Task: estimate the HSE12 result for Co4Rh4W (space group Cm) (+2% isotropic strain within the (100) plane) (remark: doubtful: the run may have ended in a false, metastable or unconverged electronic or spin state).
Answer: density of states within about 0.2 eV of the Fermi level 0.343 states/eV per atom, spin polarisation near the Fermi level -29.97 % and largest spin moment on one atom 2.450 μB

Task: estimate the DFT-r2SCAN result for AgAu3Ca2Mg2Zn2 (space group C2) (same cell size and shape as Sr2Mg2AgAu3Zn2).
Answer: density of states within about 0.2 eV of the Fermi level 0.395 states/eV per atom

Q: What does DFT-HSE06 give for Ge4Ni3Y2Zn (space group P-4m2) (external pressure of 12 GPa)?
A: The density of states within about 0.2 eV of the Fermi level is 0.244 states/eV per atom.

Task: estimate the DFT (LDA) result for As2W (space group C2/m) (ε_biax = +2.4% in the (100) plane, all other strains zero).
Answer: density of states within about 0.2 eV of the Fermi level 0.393 states/eV per atom, energy relative to the unstrained cell 21.31 meV/atom and mean in-plane stress, positive in tension 8.293 GPa

Task: estimate the r²SCAN+rVV10 result for Ag2CoY3 (space group P4/mmm).
Answer: density of states within about 0.2 eV of the Fermi level 0.623 states/eV per atom, spin polarisation near the Fermi level 12.28 % and largest spin moment on one atom 1.535 μB

Task: estimate the mBEEF result for CoCu2 (space group P-3m1).
Answer: density of states within about 0.2 eV of the Fermi level 0.568 states/eV per atom, mean Fermi velocity 5.013 10⁵ m/s, spin polarisation near the Fermi level -51.61 % and largest spin moment on one atom 1.839 μB

Task: estimate the DFT-r2SCAN result for Cr3FeNb2 (space group R-3m).
Answer: density of states within about 0.2 eV of the Fermi level 0.727 states/eV per atom, spin polarisation near the Fermi level 25.05 % and largest spin moment on one atom 2.441 μB

Q: What does DFT-r2SCAN give for ZrSe (space group P-62m)?
A: The density of states within about 0.2 eV of the Fermi level is 0.312 states/eV per atom, the shear modulus (Hill average) is 42.32 GPa, the Young's modulus (Hill average) is 111.8 GPa, the elastic constant C11 is 142.6 GPa, the elastic constant C12 is 93.65 GPa and the elastic constant C13 is 67.92 GPa.

Q: What does PBEsol+SOC give for AsBNbO (space group P4/nmm)?
A: The density of states within about 0.2 eV of the Fermi level is 0.499 states/eV per atom.

Task: estimate the DFT-r2SCAN result for AgAlMo3Ru3 (space group Pmm2) ([010]–[001] shear strain: +3%).
Answer: density of states within about 0.2 eV of the Fermi level 0.900 states/eV per atom, energy relative to the unstrained cell 2.002 meV/atom and shear stress 1.427 GPa

Q: What does MS-PBEl give for Cr5Ga2Ti (space group P-4m2) (+1.5% axial strain in the [100] direction)?
A: The density of states within about 0.2 eV of the Fermi level is 0.661 states/eV per atom.

Q: What does DFT (LDA) give for CoNiPtSi6 (space group Imm2)?
A: The density of states within about 0.2 eV of the Fermi level is 0.157 states/eV per atom.

Q: What does vdW-DF-cx give for Sc3RuIr2Al3 (space group P-62m) (remark: doubtful)?
A: The density of states within about 0.2 eV of the Fermi level is 0.776 states/eV per atom.

Task: estimate the WC result for Al3CuRu (space group I4mm).
Answer: density of states within about 0.2 eV of the Fermi level 0.259 states/eV per atom

Task: estimate the DFT-PBEsol result for Au2CuSn (space group R3m).
Answer: density of states within about 0.2 eV of the Fermi level 0.351 states/eV per atom and mean Fermi velocity 9.522 10⁵ m/s

Q: What does SCAN give for Cr6GaGe (space group Pm-3)?
A: The density of states within about 0.2 eV of the Fermi level is 0.750 states/eV per atom.

Q: What does TPSS give for Cs4O4Pt (space group C2/m)?
A: The density of states within about 0.2 eV of the Fermi level is 1.288 states/eV per atom.

Q: What does WC give for MoO6V2 (space group P-31m) (same cell size and shape as Nb2MoO6)?
A: The density of states within about 0.2 eV of the Fermi level is 0.397 states/eV per atom, the spin polarisation near the Fermi level is 95.82 % and the largest spin moment on one atom is 1.458 μB.

Task: estimate the DFT-r2SCAN result for NbV4Co (space group F-43m).
Answer: density of states within about 0.2 eV of the Fermi level 0.783 states/eV per atom, spin polarisation near the Fermi level 16.30 % and largest spin moment on one atom 1.964 μB

Task: estimate the MS2 result for HfIr (space group P4/mmm).
Answer: density of states within about 0.2 eV of the Fermi level 0.719 states/eV per atom and mean Fermi velocity 5.329 10⁵ m/s

Q: What does DFT-PBEsol give for L12 TiIr3 (space group Pm-3m) (at 8 GPa)?
A: The density of states within about 0.2 eV of the Fermi level is 0.656 states/eV per atom and the mean Fermi velocity is 5.046 10⁵ m/s.

Task: estimate the HISS result for Ta3Ti2W3 (space group Immm) (-1.6% axial strain in the [001] direction).
Answer: density of states within about 0.2 eV of the Fermi level 0.686 states/eV per atom, energy relative to the unstrained cell 3.352 meV/atom and uniaxial stress, positive in tension -3.523 GPa

Task: estimate the DFT-PBEsol result for Fe3Pt2 (space group P-3m1) (same cell size and shape as Fe3Ni2).
Answer: density of states within about 0.2 eV of the Fermi level 1.187 states/eV per atom, spin polarisation near the Fermi level -48.06 %, largest spin moment on one atom 2.594 μB, magnetocrystalline anisotropy per volume (positive for an easy axis) -20.36 MJ/m³ and orbital moment of the most magnetic element 0.062 μB

Q: What does SG4 give for LaZrN2 (space group R-3m) (+0.75% biaxial strain in the (0001) plane)?
A: The density of states within about 0.2 eV of the Fermi level is 0.264 states/eV per atom, the mean Fermi velocity is 7.503 10⁵ m/s, the energy relative to the unstrained cell is 1.475 meV/atom and the mean in-plane stress, positive in tension is 2.355 GPa.